Calculated properties

At the level of a mean-field microkinetic model on optB88-vdW//rev-vdW-DF2 (worse than guessing on published processes), thermal ALD of Rh on Rh(211) from Rh(acac)(cod), then H2O (doses: 10 Pa for 2 s then 100 Pa for 10 s, with 5 s purges, acac: acetylacetonate, cod: 1,5-cyclooctadiene) (remark: this model missed its lab check; every site acts as a step edge in the model; the precursor already loosens a ligand as it lands; the model has no sink for the precursor's carbon, so any that stays limits growth; no sign that the precursor is stable) shows an upper bound of the ALD temperature window, 50–400 °C scan of 400 °C. At the level of a mean-field microkinetic model on optB88-vdW//rev-vdW-DF2 (worse than guessing on published processes), thermal ALD of Cu on Cu(111) from [Cu(Me-amd)]2, then HI, then H2 (doses: 10 Pa for 2 s then 100 Pa for 10 s then 100 Pa for 10 s, with 5 s purges, Me-amd: N,N'-dimethylacetamidinate) (remark: this model missed its lab check; the precursor already loosens a ligand as it lands; the model has no sink for the precursor's carbon, so any that stays limits growth; no sign that the precursor is stable) shows an upper bound of the ALD temperature window, 50–400 °C scan of 125 °C. At the level of a mean-field microkinetic model on optB88-vdW//rev-vdW-DF2 (worse than guessing on published processes), the Ir(acac)3/purge/O2/purge/H2/purge recipe for thermal ALD of Ir on Ir(100) (doses: 10 Pa for 2 s then 100 Pa for 10 s then 100 Pa for 10 s, with 5 s purges, acac: acetylacetonate) (remark: this model missed its lab check; the model has no sink for the precursor's carbon, so any that stays limits growth; no sign that the precursor is stable; saturation is unsure, as dense layers rebuild the surface; near this end, the outcome rests on a by-product's vapour pressure, which is very unsure) shows an upper bound of the ALD temperature window, 50–400 °C scan of 350 °C. At the level of a mean-field microkinetic model on optB88-vdW//rev-vdW-DF2 (worse than guessing on published processes), the Ti5Si3 film grown by thermal ALD from sequential TiI4 and SiH4 exposures, in that order, on Si/Ti-terminated Ti5Si3(0001) (doses: 10 Pa for 2 s then 100 Pa for 10 s, with 5 s purges) (remark: this model missed its lab check; near this end, growth may be false, as it's under a layer whose volatility is assumed) shows an upper bound of the ALD temperature window, 50–400 °C scan of 225 °C. At the level of a mean-field microkinetic model on r2SCAN+rVV10//rev-vdW-DF2 (worse than guessing on published processes), thermal, non-plasma ALD of ruthenium films on Ru(10-11) from Ru(cyclohexadiene)(CO)3, O2 and H2 in sequence (doses: 10 Pa for 2 s then 100 Pa for 10 s then 100 Pa for 10 s, with 5 s purges, chd: 1,3-cyclohexadiene) (remark: this model missed its lab check; the precursor already loosens a ligand as it lands; the model has no sink for the precursor's carbon, so any that stays limits growth; no sign that the precursor is stable; saturation is unsure, as dense layers rebuild the surface) shows an upper bound of the ALD temperature window, 50–400 °C scan of 100 °C. At the level of a mean-field microkinetic model on optB88-vdW//rev-vdW-DF2 (worse than guessing on published processes), Ni(acac)2-based thermal ALD of nickel on nickel (111) with H2O2 as the reactant gas (doses: 10 Pa for 2 s then 100 Pa for 10 s, with 5 s purges, acac: acetylacetonate) (remark: this model missed its lab check; the model has no sink for the precursor's carbon, so any that stays limits growth; no sign that the precursor is stable) shows an upper bound of the ALD temperature window, 50–400 °C scan of 400 °C.